Calculated properties

* YCo2GaC [Cmcm]: DFT-r2SCAN formation energy per atom -0.35 eV/atom